Computed values

crystal	space group	system	functional	remark	result
ZnAu2Sn	Pm, monoclinic	-	HSE12	-	density of states within about 0.2 eV of the Fermi level 0.267 states/eV per atom; mean Fermi velocity 9.985 10⁵ m/s
Zr3C2N	I4/mmm, tetragonal	-	optB88-vdW	-	density of states within about 0.2 eV of the Fermi level 0.231 states/eV per atom
HfGe	P63/mmc, hexagonal	from an initial WZ structure	HSE06	-	density of states within about 0.2 eV of the Fermi level 0.129 states/eV per atom
TiPt2S3Se3	P3m1	-4.5% biaxial strain in the (0001) plane	r2SCAN+D3(BJ)	-	density of states within about 0.2 eV of the Fermi level 0.085 states/eV per atom; energy relative to the unstrained cell 47.90 meV/atom; mean in-plane stress, positive in tension -8.403 GPa
Hf2ZrIn	P4/mmm, tetragonal	-	AM05	-	density of states within about 0.2 eV of the Fermi level 0.830 states/eV per atom; mean Fermi velocity 3.584 10⁵ m/s
Ir5Pt3	P4/mmm, tetragonal	at the lattice parameters of Ir5Rh3	HISS	-	density of states within about 0.2 eV of the Fermi level 0.809 states/eV per atom
LaPt5Al2	I4/mmm, tetragonal	-	optB88-vdW	-	density of states within about 0.2 eV of the Fermi level 0.307 states/eV per atom
YPt3P	P4mm, tetragonal	biaxially strained by -3% in the (001) plane, cell otherwise fixed	LDA (VWN)	-	density of states within about 0.2 eV of the Fermi level 0.391 states/eV per atom
TiCo2Al2	I4/mmm, tetragonal	P = 6 GPa	r2SCAN	-	density of states within about 0.2 eV of the Fermi level 0.740 states/eV per atom; spin polarisation near the Fermi level -35.46 %; largest spin moment on one atom 1.690 μB
W2B	I4/mcm	+3% uniaxial strain along [100]	HSE06	-	density of states within about 0.2 eV of the Fermi level 0.426 states/eV per atom; energy relative to the unstrained cell 14.88 meV/atom; uniaxial stress, positive in tension 12.81 GPa
PbSi2Ge3	Imm2, orthorhombic	at the lattice parameters of SnSi2Ge3	v2-sregTM	-	density of states within about 0.2 eV of the Fermi level 0.042 states/eV per atom
WVCSi	Pmm2	-	MS0	-	density of states within about 0.2 eV of the Fermi level 0.487 states/eV per atom; mean Fermi velocity 3.036 10⁵ m/s
BaCu2GaS4	I-42m, tetragonal	-	HSE12+SOC	-	density of states within about 0.2 eV of the Fermi level 0.366 states/eV per atom
LaAuSb	P3m1, trigonal	-	LDA (VWN)	-	density of states within about 0.2 eV of the Fermi level 0.601 states/eV per atom; mean Fermi velocity 3.981 10⁵ m/s
TaBSe	R-3m	-	r2SCAN+D3(BJ)	-	density of states within about 0.2 eV of the Fermi level 0.171 states/eV per atom
ZrTiFe2	P4/mmm, tetragonal	-	rSCAN	-	density of states within about 0.2 eV of the Fermi level 0.277 states/eV per atom
HfNb2N	P4/nmm, tetragonal	-	LDA	doubtful: the average over energy may be far from the value at the Fermi level itself, and can even change the other way	density of states within about 0.2 eV of the Fermi level 0.817 states/eV per atom
Mo2Ru3Ni	P3m1, trigonal	-	r2SCAN	-	density of states within about 0.2 eV of the Fermi level 1.019 states/eV per atom
A15 Nb3Ge	Pm-3n	-	OFR2	-	density of states within about 0.2 eV of the Fermi level 1.412 states/eV per atom
NbO	Pm-3m, cubic	uniaxial strain ε = +1% along [111]	MS2	-	density of states within about 0.2 eV of the Fermi level 0.359 states/eV per atom; energy relative to the unstrained cell 1.054 meV/atom; uniaxial stress, positive in tension 3.001 GPa
Ru2Rh	R32	-	PBEsol	-	density of states within about 0.2 eV of the Fermi level 0.844 states/eV per atom; Drude plasma energy (mean over directions) 6.391 eV; Drude plasma energy (in the basal plane) 6.221 eV; Drude plasma energy (along c) 6.719 eV; resistivity times mean free path, ρλ (mean over directions) 6.705 10⁻¹⁶ Ω m²; resistivity times mean free path, ρλ (in the basal plane) 7.261 10⁻¹⁶ Ω m²
Au4Cu3	I4/mmm	-	LDA	-	density of states within about 0.2 eV of the Fermi level 0.299 states/eV per atom
delafossite PdCoO2	-	under +2.4% shear between [11-20] and [0001]	OFR2	-	density of states within about 0.2 eV of the Fermi level 0.164 states/eV per atom; mean Fermi velocity 5.163 10⁵ m/s
CoPd2Si6	P-3m1, trigonal	at the lattice parameters of CoNi2Si6	TM	-	density of states within about 0.2 eV of the Fermi level 0.139 states/eV per atom